First-principles data

At the r2SCAN shifted to the HSE06 gap level, KCu(HSeO3)2Cl (space group P2/c) shows a threshold energy for direct absorption of 1 per micrometer of 3.72 eV, a computed absorption threshold measured from the band-gap energy of 0.02 eV, a threshold energy for direct absorption of 10 per micrometer of 5.58 eV, an optical absorption coefficient for vertical transitions at a wavelength of 589 nm of 0.00 per μm and an ideal PCE at 0.5 μm absorber thickness (direct transitions only) of 0.4 %.